Calculated properties

## Zr6RuIn in R-3, neutral In interstitial, 32-atom cell, from the pure elements
optB88-vdW results
remark: doubtful: it includes the strain energy of another functional's geometry
ΔEf: 1.37 eV